Simulation summary

Nb4CoAs [P4/mcc] by r2SCAN+rVV10 => mean density of states in a window of roughly ±0.4 eV centred on E_F 0.737 states/eV per atom
petedunnite (CaZnSi₂O₆), Ga substitutional on Si, 1/8 substitution by r2SCAN meta-GGA => a-axis lattice constant 9.856 Å, b 8.931 Å, lattice parameter c 5.285 Å, mean distance between the dopant and its 4 nearest neighbours 1.833 Å, relative change in volume per atom 0.826 %
HfRh₆Al₅ intermetallic [Cmmm, orthorhombic], (010) slab, 6.3 Å slab by r2SCAN meta-GGA => work function φ 4.82 eV
MoSi2-type Au₂Al, Mo substitutional on Al, 1/9 substitution by HSE12s (remark: doubtful) => total spin moment m_s of the cell 1.717 μ_B
Ge₃Si₂C [P3m1, trigonal] by r2SCAN meta-GGA (remark: doubtful: it includes the strain energy of another functional's geometry) => formation enthalpy 0.40 eV atom⁻¹
PtSe₂Br₂, neutral Se-on-Br antisite in a sheet, simulation box of 20 atoms by r2SCAN meta-GGA => total spin moment m_s of the cell 1 μ_B, highest spin moment of any atom 0.526 μ_B
francium rubidium selenide (FrRb₃Se₂) [P-4m2, tetragonal], neutral Rb vacancy (site 3 of 3), 24-atom supercell, referenced to the pure elements by DFT (PBEsol) => E_f 2.56 eV
ScInGe₂O₇ [C2, monoclinic], Ca substitutional on Sc, 1/4 substitution by r2SCAN meta-GGA => a-axis lattice constant 6.684 Å, b 8.822 Å, lattice parameter c 4.907 Å, mean distance between the dopant and its 6 nearest neighbours 2.389 Å, relative change in volume per atom 1.133 %
indium aluminum nitride (InAl₂N₃) [Cc, monoclinic], (010) slab, 9.7 Å slab by DFT (PBEsol) => EA 3.90 eV
Ti2MnIr2CuGa2 [P-4m2], Sn substituting for Ga, 1 in 8 by HSE12s => mean density of states in a window of roughly ±0.4 eV centred on E_F 0.261 states/eV per atom
Sr2Ni4GeSi [P-3m1], (10-10) surface, 10.5 Å film by HISS (remark: doubtful) => mean density of states in a window of roughly ±0.2 eV centred on E_F 0.371 states/eV per atom
TlSe-type In₀.₅Ga₀.₅Te(100) surface, 8.3 Å slab by r2SCAN+rVV10 => VBM depth below vacuum 5.29 eV
LaRu₂GeSi(100) surface [I4mm, tetragonal], 8.5 Å slab by r2SCAN+SOC => work function φ 4.14 eV
yttrium gallium scandium nitride (Y₄GaScN₆) [C2/m, monoclinic] by HSE06 hybrid DFT => average distance from Y to its 6 nearest neighbors 2.391 Å, average distance from Ga to its 6 nearest neighbors 2.350 Å
orthorhombic MnCoGe(010) surface, 3.7 Å slab by HSE06 hybrid DFT => work function φ 4.03 eV
BaSrCaPbSe4 [P2/m] by MACE-MPA-0 (machine-learned potential) => modulus of rigidity (Hill average) 25.47 GPa, E_Hill 63.46 GPa, largest normal-mode wavenumber at the simulation cell's Brillouin-zone center 169.7 cm⁻¹, mixing energy relative to Sr₂CaPbSe₄ and Ba₂CaPbSe₄ in the P2/m structure 16.87 meV atom⁻¹, Poisson's ratio (Voigt–Reuss–Hill average) 0.246, longitudinal acoustic velocity (polycrystalline average) 3.814 km/s
NiCu₇ intermetallic [P2/m, monoclinic], neutral Cu vacancy (site 2 of 5), simulation box of 32 atoms by HSE06 hybrid DFT => mean density of states in a window of roughly ±0.4 eV centred on E_F 0.279 states/eV per atom
Y₈CoAgAu intermetallic [Cm, monoclinic] by r2SCAN meta-GGA => ρ_calc 6.098 g cm⁻³, mean nearest-neighbour (NN) spacing 2.865 Å, a-axis lattice constant 17.45 Å, b 5.190 Å, lattice parameter c 6.766 Å, lattice parameter β (conventional cell) 107.2 °
ordered In₀.₂₅Al₀.₇₅P [R3m, rhombohedral], Cd substitutional on In, 1/4 substitution by DFT-LDA (remark: doubtful: the moment doesn't fit the electron count, so bands are partly filled on this k-mesh) => total spin moment m_s of the cell 0.557 μ_B, highest spin moment of any atom 0.066 μ_B
FrCrSe2, (11-20) film, about 8 Å thick (on the ordered crystal's own axes), with Cs for the outermost Fr by MGGAC => net magnetic moment μ 0.75 μ_B/atom
InGa3Al3N7 [R3m], neutral N vacancy (site 2 of 7), 42-atom cell, from the pure elements by DFT (PBEsol) => E_f 3.01 eV
delafossite CuAlO₂ [R-3m, rhombohedral], Tl substitutional on Al, 1/16 substitution by HSE06 hybrid DFT => calculated largest gap near E_F 3.033 eV, calculated E_LUMO − E_HOMO 3.033 eV
Ag5Al [P-3m1] by SCAN+rVV10 (remark: doubtful: it includes the strain energy of another functional's geometry) => formation enthalpy -0.04 eV atom⁻¹
Li2InGaS4 [I-4], Pb substituting for Ga, 1 in 4 by RS-DDH (remark: doubtful) => total spin moment m_s of the cell 0.500 μ_B, highest spin moment of any atom 0.080 μ_B
TaIr intermetallic [Pmma, orthorhombic], (001) slab, 14.4 Å slab by DFT (PBEsol) => mean density of states in a window of roughly ±0.4 eV centred on E_F 0.841 states/eV per atom
Ca₈AuBi₅ intermetallic [I-4, tetragonal], neutral Ca-on-Bi antisite (site 2 of 2), simulation box of 28 atoms by r2SCAN+D3(BJ) => total spin moment m_s of the cell 0.999 μ_B, highest spin moment of any atom 0.078 μ_B
TiWSi [Pnma], (100) surface, 10.0 Å film by DFT (PBEsol) => surface formation energy 3.32 J/m²
InGa6P7 [P1], Zn substituting for Ga (site 2 of 3), 1 in 12 by TASK => calculated largest gap near E_F 2.330 eV, calculated E_LUMO − E_HOMO 0.000 eV
Mg₄TeS₃O₁₆ [P-43m, cubic] by HSE06 hybrid DFT (remark: doubtful: it includes the strain energy of another functional's geometry) => mixing energy relative to MgSO₄ and MgTeO₄ in the F-43m structure 12.94 meV atom⁻¹
PaO2 [Fm-3m], Zr substituting for Pa, 1 in 8 by r2SCAN meta-GGA => mean density of states in a window of roughly ±0.4 eV centred on E_F 0.795 states/eV per atom
tantalum germanide (Ta₂Ge) [I4/mcm, tetragonal] by HSE06 hybrid DFT => mean density of states in a window of roughly ±0.4 eV centred on E_F 0.453 states/eV per atom
CoNiSi [Pnma] by DFT (PBEsol) => elastic-constant Debye temperature T_D 532.0 K